Calculated properties

[r2SCAN+SOC] IrRh2Pt (R-3m), (11-20) surface, 5.4 Å film: theoretical band-gap energy = 0.0 eV
[r²SCAN] Al₃P₂Sb (Imm2, #44), neutral V_P, 54-atom cell: theoretical max. energy gap near EF = 0.240 eV, theoretical HOMO-LUMO gap = 0.000 eV
[r²SCAN] PtGaSi (P4/nmm): theoretical band-gap energy = 0.0 eV
[r2SCAN+D3(BJ)] TiTaRu₂ (Cmmm, #65), Nb_Ti (site 2 of 2), 1 in 6: energy of substitution = 1.4 eV
[CAM-B3LYP] tetragonal WO3 (P4/ncc): theoretical max. energy gap near EF = 4.580 eV, theoretical HOMO-LUMO gap = 4.580 eV [expt.: WO3 (phase not stated): band gap = 2.7 eV (indirect, approximate)]
[vdW-DF3-opt2] V2FeNiSn2 (I-42d): theoretical max. energy gap near EF = 0.411 eV, theoretical HOMO-LUMO gap = 0.411 eV
[PET-OMat-S (machine-learned potential)] Fe5CoPd2Pt2 (Pmm2): B0 = 137 GPa
[r2SCAN+SOC] Pt₅GaP (P4/mmm, #123), Cd_Ga, 1 in 4 (remark: doubtful: it includes the strain energy of another functional's geometry): energy of substitution = 0.5 eV
[HSE06] Ba4Ta2O9 (P63/m), Ag substituting for Ta, 1 in 4: theoretical max. energy gap near EF = 2.855 eV, theoretical HOMO-LUMO gap = 2.745 eV
[HSE12s] ordered Hf₀.₅Zr₀.₅CoNiIn (P-4m2, #115) (remark: doubtful): volume = 16 Å³/atom
[HSE06] LaPd₄Zn₈ (C2/m, #12), Ni_Zn (14-fold site), 1 in 16: density of states within about 0.4 eV of the Fermi energy = 0.368 states/eV per atom
[PBEsol] ZrTaCSn (P-3m1, #164): volume = 16 Å³/atom
[r²SCAN] Ti5CrN6 (C2/m), W substituting for Ti (site 3 of 3), 1 in 15 (remark: not the ground state): density of states within about 0.4 eV of the Fermi energy = 0.387 states/eV per atom, spin polarization near the Fermi level = -3.08 %, total magnetization of the cell = 7.154 Bohr magnetons, largest atomic spin magnetic moment = 2.460 Bohr magnetons
[r²SCAN] Ti5Mo3N4 (Pmm2), Bi substituting for Mo (site 1 of 3), 1 in 6: density of states within about 0.4 eV of the Fermi energy = 0.607 states/eV per atom
[HSE06] GaAl₃InBP₆ (Cm, #8) (remark: doubtful: the cell and its end members may not have kept one structure): energy relative to the composition-weighted average of GaAl₄BP₆ and GaIn₄BP₆ in their Cm forms = 21.26 meV atom⁻¹
[PBEsol] Sc₂Au₃Ag, thin (110)-oriented layer, about 12 Å thick, with Zn for the outermost Ag: density of states within about 0.2 eV of the Fermi energy = 0.494 states/eV per atom
[WC] NaFeAlH₆ (P312, #149), neutral Oᵢ, 72-atom cell: total magnetization of the cell = 2 Bohr magnetons
[r²SCAN] V3Cr2 (I4/mmm): volume = 12 Å³/atom
[r²SCAN] Ca₃RhCu (Pmmn, #59): a-axis lattice constant = 4.194 angstrom, length of lattice vector b = 9.233 angstrom, lattice parameter c = 6.552 angstrom, D_calc = 3.753 g/cm³, mean nearest-neighbour distance = 2.752 angstrom, min. internuclear distance = 2.457 angstrom
[PBEsol] GdBiO3 (Cm): largest atomic spin magnetic moment = 6.777 Bohr magnetons
[PBEsol] LiAgGa2S4 (I-4), Zn substituting for Ag, 1 in 4: energy of substitution = 0.4 eV
[r2SCAN+D3(BJ)] ZrV₂Te₆ (C2/m, #12): average layer spacing d_avg = 6.518 angstrom
[r²SCAN] UV2O6 (P-31m), neutral V vacancy, 27-atom cell (remark: doubtful): density of states within about 0.4 eV of the Fermi energy = 0.512 states/eV per atom, spin polarization near the Fermi level = 96.43 %
[HSE06] Ba₂SH₂ (P-3m1, #164), As_S, 1 in 6 (remark: doubtful: two programs disagree under PBEsol): largest atomic spin magnetic moment = 0.345 Bohr magnetons
[PBEsol] MoIr₂Co (I4/mmm, #139), neutral Hᵢ, 32-atom cell: density of states within about 0.4 eV of the Fermi energy = 0.912 states/eV per atom, spin polarization near the Fermi level = -13.01 %, total magnetization of the cell = 8.994 Bohr magnetons, largest atomic spin magnetic moment = 1.043 Bohr magnetons
[r²SCAN] MnAu₇ (I4/mmm, #139), neutral V_Mn, 32-atom cell: density of states within about 0.4 eV of the Fermi energy = 0.314 states/eV per atom, spin polarization near the Fermi level = -4.98 %, total magnetization of the cell = 4.7 Bohr magnetons, largest atomic spin magnetic moment = 4.327 Bohr magnetons
[HSE06] BaCa2Mg9 (C2/m), Cu substituting for Mg (site 2 of 3), 1 in 27: density of states within about 0.4 eV of the Fermi energy = 0.531 states/eV per atom
[r2SCAN+rVV10] Zn₁₃Fe₂S₆Se₉ (P1, #1), far pair: total magnetization of the cell = 8 Bohr magnetons, largest atomic spin magnetic moment = 3.385 Bohr magnetons
[SevenNet-l3i5 (machine-learned potential)] MgCd2ZnSe4 (P3m1), (11-20) surface, 10.5 Å film: surface energy γ = 0.3 J m-2
[HSE06] MgAgBi (001) (P4/nmm, #129), 20.6 Å film (remark: doubtful: it includes the strain energy of another functional's geometry): surface energy γ = 0.3 J m-2
[HSE06] rhombohedral perovskite LaGaO₃, As_Ga, 1 in 6: a-axis lattice constant = 5.583 angstrom, lattice parameter c = 13.44 angstrom, avg. dopant–NN distance (6 neighbors) = 2.087 angstrom, relative change in volume per atom = 2.779 %
[HISS] TiV (001) (P4/nmm, #129), 19.3 Å film: density of states within about 0.2 eV of the Fermi energy = 1.053 states/eV per atom